## V3Mn2Ga2 (R-3m)
DFT-r2SCAN results
average volume per atom: 13.5 Å^3/atom